When the reaction AlMe3 → AlMe2* + Me* (dissociative adsorption) on pristine α-quartz SiO2(0001) reconstructed to close the surface with siloxane bridges (lateral cell size 1.44 nm²) is calculated with RPBE//r²SCAN+rVV10 (remark: r2SCAN+rVV10 missed its lab check on barriers; may be largely strain), the activation barrier (from the adsorbed state) is 2.74 eV, the transition-state energy (relative to the separated reactants) is 3.08 eV and the overall barrier (largest rise from any state to a later one) is 3.08 eV.
We ran dielectric-dependent r²SCAN hybrid on r²SCAN geometries on substitutional Si on the P site at the P-core 30° Shockley partial in indium monophosphide [F-43m, No. 216] (Burgers vector 1/6⟨112⟩, line along ⟨110⟩, glide plane (111), core structure: glide set, with its core atoms paired along the line, one defect per 16.7 Å of line) (remark: the same calculation in r2SCAN missed its lab check in Si; includes the potential of a charged line, which depends on the cell) and found that its binding energy to the dislocation (positive if they attract, charge -1) is 0.74 eV.
When the point defect Pd_{Cd} in cadmium(II) telluride (total spin moment of 3 μB in the +1 charge state and 2 μB in the 0 charge state) is calculated with r²SCAN (remark: from an extrapolated curve; such barriers missed their lab check, and real ones can be far lower), the classical capture barrier from the configuration-coordinate curves (electron capture at charge +1) is 1.06 eV.
We ran ωB97M-V//ωB97X-D3(BJ) on the gas-phase formation of SiHBr(CH3)2 and CH4 from SiH(CH3)3 and HBr by protonolysis and found that its Eckart tunneling factor at the highest transition state (100 °C) is 1.1, its Eckart tunneling factor at the highest transition state (200 °C) is 1, its Eckart tunneling factor at the highest transition state (300 °C) is 1 and its Eckart tunneling factor at the highest transition state (400 °C) is 1.